With DFT-PBEsol, we obtain for Ga4PNSb2 (Amm2) (remark: without LO-TO splitting) a highest zone-center phonon of 466 cm-1.

Calculations on Ag2Au3Sr (P6/mmm) with SevenNet-0 (machine-learned potential) (remark: without LO-TO splitting) yield a highest zone-center phonon of 165 cm-1.

With HSE12, we obtain for AgPdRhTi (Pmmm) (remark: without LO-TO splitting) a highest zone-center phonon of 246 cm-1.

With PET-OMAD-S (machine-learned potential), we obtain for GaScIn2N4 (I4/mmm) (at 8 GPa) (remark: without LO-TO splitting) a highest zone-center phonon of 616 cm-1.

With DFT (r2SCAN), we obtain for AlAs2Ga2InP2 (Cm) (remark: without LO-TO splitting) a highest zone-center phonon of 422 cm-1.

With PET-OMat-S (machine-learned potential), we obtain for Bi2Sc3 (R-3m) (remark: without LO-TO splitting) a highest zone-center phonon of 246 cm-1.

With DFT (r2SCAN), we obtain for IrRh3 (Pm-3m) (uniaxially strained by +1.5% along [001]) (remark: without LO-TO splitting) a highest zone-center phonon of 225 cm-1.

With DFT (r2SCAN), we obtain for BaO4Pb3 (I4mm) (remark: doubtful: it relaxed to a cell whose proportions differ from the given one's by over 8%; without LO-TO splitting) a highest zone-center phonon of 466 cm-1.

Calculations on Ge2Ni3PtSi2 (Amm2) with SevenNet-0 (machine-learned potential) (remark: without LO-TO splitting) yield a highest zone-center phonon of 325 cm-1.

With PET-OMAD-S (machine-learned potential), we obtain for AgInSc2 (P4/mmm) (at p = 1 GPa) (remark: without LO-TO splitting) a highest zone-center phonon of 209 cm-1.

Calculations on Al4NP3 (P3m1) with GFN1-xTB (tight binding) (remark: without LO-TO splitting) yield a highest zone-center phonon of 517 cm-1.

Calculations on B2Li2O6Zr (R-3m) with DFT-PBEsol (remark: without LO-TO splitting) yield a highest zone-center phonon of 1227 cm-1.